Computed values

F6 In1 Rh1 (R3̄, rhombohedral), Ni_Rh, 1 out of 4 by PBEsol+DMFT => maximum PM-phase persistent d-shell moment 1.892 μB, largest instantaneous d-electron local moment 1.919 μB
NaCuZr2F11 (P-1), neutral F vacancy (site 5 of 6), 30-atom cell by PBEsol+DMFT => maximum PM-phase persistent d-shell moment 0.977 μB, largest instantaneous d-electron local moment 0.995 μB
ordered Ta₀.₅Nb₀.₅C (P6̄m2, hexagonal), Sn_Nb, 1 out of 8 by PBEsol+DMFT => maximum PM-phase persistent d-shell moment 0.083 μB, largest instantaneous d-electron local moment 1.661 μB
Mo3 O8 Zn2 (P6₃mc, hexagonal), W_Mo, 1 out of 6 by PBEsol+DMFT (remark: doubtful: this method may have relaxed the cell to another structure than the given one) => maximum PM-phase persistent d-shell moment 0.046 μB, largest instantaneous d-electron local moment 1.583 μB
MnGaSi (I4/mmm), (001) surface, 9.2 Å film by PBEsol+DMFT => maximum PM-phase persistent d-shell moment 0.187 μB, largest instantaneous d-electron local moment 1.782 μB, mass enhancement m*/m 1.218
chalcopyrite ZnSiAs₂, Nb_Zn, 6.25% Nb substitution by PBEsol+DMFT => maximum PM-phase persistent d-shell moment 1.152 μB, largest instantaneous d-electron local moment 1.873 μB
B1 Mn1 (Cmcm, orthorhombic) by PBEsol+DMFT => maximum PM-phase persistent d-shell moment 1.270 μB, largest instantaneous d-electron local moment 2.250 μB
Cr3 Ga1 Se8 Ti1 (R3m, rhombohedral), V_Se (q = 0) (next to 3 Cr), cell size N_atoms = 26 by PBEsol+DMFT => maximum PM-phase persistent d-shell moment 3.736 μB, largest instantaneous d-electron local moment 3.886 μB
C1 Ga1 Mn1 Ti1 (P6̄m2, hexagonal), V_Mn (q = 0), cell size N_atoms = 32 by PBEsol+DMFT => maximum PM-phase persistent d-shell moment 1.167 μB, largest instantaneous d-electron local moment 2.256 μB
Co4 Pd1 Zr1 (F4̄3m, cubic), V_Pd (q = 0), cell size N_atoms = 24 by PBEsol+DMFT => maximum PM-phase persistent d-shell moment 0.708 μB, largest instantaneous d-electron local moment 1.568 μB
Ga1 Mn1 Ru1 Ta1 (F4̄3m, cubic), Ru_Ta (q = 0), cell size N_atoms = 32 by PBEsol+DMFT => maximum PM-phase persistent d-shell moment 1.314 μB, largest instantaneous d-electron local moment 2.319 μB
Al1 Cr3 Se8 Zn2 (R3̄m, rhombohedral) by PBEsol+DMFT => maximum PM-phase persistent d-shell moment 3.242 μB, largest instantaneous d-electron local moment 3.438 μB
Fe2 Ga2 S5 (P6₃/mmc, hexagonal) by PBEsol+DMFT (remark: not the ground state) => maximum PM-phase persistent d-shell moment 3.291 μB, largest instantaneous d-electron local moment 3.375 μB
(110) Pd2 Sr1 Zr1 surface (P4/mmm, tetragonal), 4.8 Å thick film by PBEsol+DMFT => maximum PM-phase persistent d-shell moment 0.000 μB, largest instantaneous d-electron local moment 0.698 μB, mass enhancement m*/m 1.005
(001) La2 Rh2 Zn1 surface (C2/c, monoclinic), 3.8 Å thick film by PBEsol+DMFT => maximum PM-phase persistent d-shell moment 0.025 μB, largest instantaneous d-electron local moment 1.148 μB, mass enhancement m*/m 1.023
In2 Mg1 Ni1 Rh4 (P4/mmm, tetragonal), Rh_Ni (q = 0), cell size N_atoms = 32 by PBEsol+DMFT => maximum PM-phase persistent d-shell moment 0.789 μB, largest instantaneous d-electron local moment 1.314 μB
In3 Mg2 S8 Ti1 (R3̄m, rhombohedral), Ca_Mg, 1 out of 4 by PBEsol+DMFT => maximum PM-phase persistent d-shell moment 0.954 μB, largest instantaneous d-electron local moment 1.516 μB
(110) Fe5 Sc1 Ta4 surface (P4/mmm, tetragonal), 4.3 Å thick film by PBEsol+DMFT => maximum PM-phase persistent d-shell moment 0.428 μB, largest instantaneous d-electron local moment 1.789 μB, mass enhancement m*/m 1.314
(100) Mg1 Ni1 P1 surface (P4/nmm, tetragonal), 5.6 Å thick film by PBEsol+DMFT => maximum PM-phase persistent d-shell moment 0.099 μB, largest instantaneous d-electron local moment 0.963 μB, mass enhancement m*/m 1.237
As1 Cr6 N2 P1 (I4̄2m, tetragonal) by PBEsol+DMFT => maximum PM-phase persistent d-shell moment 0.644 μB, largest instantaneous d-electron local moment 2.140 μB, mass enhancement m*/m 1.663
Al2 B2 Fe1 (P4/mbm, tetragonal), B_Fe (q = 0), cell size N_atoms = 40 by PBEsol+DMFT => maximum PM-phase persistent d-shell moment 0.296 μB, largest instantaneous d-electron local moment 1.655 μB
Ag1 P1 Pd5 (P4/mmm, tetragonal) by PBEsol+DMFT => maximum PM-phase persistent d-shell moment 0.009 μB, largest instantaneous d-electron local moment 0.706 μB
L21 TaCo₂Al, Re_Ta, 1 out of 8 by PBEsol+DMFT => maximum PM-phase persistent d-shell moment 0.580 μB, largest instantaneous d-electron local moment 1.472 μB
Fe1 Mn1 O6 Sr2 (P4/mmm, tetragonal), V_Sr (q = 0), cell size N_atoms = 40 by PBEsol+DMFT => maximum PM-phase persistent d-shell moment 3.312 μB, largest instantaneous d-electron local moment 3.527 μB
Bi2 Fe1 In1 O6 (R3, rhombohedral) by PBEsol+DMFT => maximum PM-phase persistent d-shell moment 4.719 μB, largest instantaneous d-electron local moment 4.745 μB
Co1 Fe6 Ni3 (P4mm, tetragonal), Ag_Fe (site 1 of 6), 16.7% Ag substitution by PBEsol+DMFT => maximum PM-phase persistent d-shell moment 2.443 μB, largest instantaneous d-electron local moment 2.713 μB
Heusler TiCo2Al (Fm-3m), Cu substituting for Ti, 12.5% Cu by PBEsol+DMFT => maximum PM-phase persistent d-shell moment 0.317 μB, largest instantaneous d-electron local moment 1.584 μB
Fe1 Ga4 Sr1 (Pmma, orthorhombic), Al_Ga (4-fold site), 1 out of 16 by PBEsol+DMFT => maximum PM-phase persistent d-shell moment 0.807 μB, largest instantaneous d-electron local moment 1.860 μB
Al1 Fe1 Pd6 (P4/mmm, tetragonal), Tl_Al, 1 out of 4 by PBEsol+DMFT => maximum PM-phase persistent d-shell moment 2.980 μB, largest instantaneous d-electron local moment 3.084 μB
Co1 Fe4 Mn1 Ni2 (P2/m, monoclinic), Mn_Co (q = 0), cell size N_atoms = 32 by PBEsol+DMFT => maximum PM-phase persistent d-shell moment 1.629 μB, largest instantaneous d-electron local moment 2.584 μB
O5 P1 Ru2 (I4₁/amd, tetragonal) by PBEsol+DMFT => maximum PM-phase persistent d-shell moment 0.062 μB, largest instantaneous d-electron local moment 1.101 μB, mass enhancement m*/m 1.255
(110) Au2 Mg1 Mn1 surface (P4/mmm, tetragonal), 6.8 Å thick film by PBEsol+DMFT => maximum PM-phase persistent d-shell moment 3.882 μB, largest instantaneous d-electron local moment 3.946 μB